Q: What does ωB97M-V/SMD//B3LYP-D4 with no outer waters give for the aqueous [CuF2(H2O)4]⁺ ion (S = 1 state in an octahedral environment)?
A: The energy of the highest occupied molecular orbital is -12.233 eV, the LUMO energy level (E_LUMO, potentially a diffuse state) is -3.249 eV, the ΔG_solv (implicit solvent) is -407.7 kJ mol⁻¹ and the dipole moment in the center-of-mass frame is 12.27 D.

Q: What does ωB97M-V/SMD//B3LYP-D4 with no outer waters give for the water-solvated [Ta(C9H6NO)(OH)4] complex (distorted octahedral, singlet, ligand bound by 1 phenolic O and 1 ring N; ligand, in any protonation state: 8-hydroxyquinolinate)?
A: The energy of the highest occupied molecular orbital is -8.253 eV, the LUMO energy level (E_LUMO, potentially a diffuse state) is -0.106 eV, the ΔG_solv (implicit solvent) is -95.5 kJ mol⁻¹ and the dipole moment is 9.91 D.

Task: estimate the ωB97M-V/SMD//B3LYP-D4 with no outer waters result for aqueous [Zr(C2H4NO2)2(OH)3]⁻ (pentagonal bipyramidal, singlet, ligand bound by 2 amine N and 2 carboxyl O; ligand, in any protonation state: glycinate).
Answer: energy of the highest occupied molecular orbital -10.026 eV, LUMO energy level (E_LUMO, potentially a diffuse state) 0.765 eV, ΔG_solv (implicit solvent) -324.7 kJ mol⁻¹ and dipole moment in the center-of-mass frame 6.12 D

Task: estimate the ωB97M-V/SMD//B3LYP-D4 with no outer waters result for the aqueous [Ca(C4H5O6)(H2O)7]⁺ ion (square antiprismatic, singlet, ligand bound by 1 carboxyl O, protonated at alcohol O ×2 and carboxyl O; ligand, in any protonation state: L-tartrate).
Answer: energy of the highest occupied molecular orbital -10.172 eV, LUMO energy level (E_LUMO, potentially a diffuse state) 0.407 eV, ΔG_solv (implicit solvent) -421.4 kJ mol⁻¹ and dipole moment in the center-of-mass frame 25.09 D

Q: What does ωB97M-V/SMD//B3LYP-D4 with no outer waters give for aqueous-phase [TeO(C2H3O2)2(OH)3]− (octahedral, singlet, ligand bound by 2 carboxyl O; ligand, in any protonation state: acetate)?
A: The energy of the highest occupied molecular orbital is -10.531 eV, the LUMO energy level (E_LUMO, potentially a diffuse state) is -0.546 eV, the ΔG_solv (implicit solvent) is -287.0 kJ mol⁻¹ and the dipole moment in the center-of-mass frame is 12.67 D.

Q: What does ωB97M-V/SMD//B3LYP-D4 with no outer waters give for the aqueous [Hf(H2PO4)2(H2O)6]²⁺ ion (dodecahedral, singlet, ligand bound by 2 phosphoryl O, protonated at phosphoryl O ×4; ligand, in any protonation state: phosphate)?
A: The energy of the highest occupied molecular orbital is -11.064 eV, the LUMO energy level (E_LUMO, potentially a diffuse state) is 0.275 eV, the ΔG_solv (implicit solvent) is -1159.5 kJ mol⁻¹ and the dipole moment in the center-of-mass frame is 37.48 D.

Task: estimate the ωB97M-V/SMD//B3LYP-D4 with no outer waters result for the water-solvated [Sn(CH2N5)(OH)(H2O)2] complex (distorted seesaw, singlet, ligand bound by 1 ring N; ligand, in any protonation state: 5-aminotetrazolate).
Answer: energy of the highest occupied molecular orbital -9.092 eV, LUMO energy level (E_LUMO, potentially a diffuse state) 0.729 eV, ΔG_solv (implicit solvent) -122.4 kJ mol⁻¹ and dipole moment 12.06 D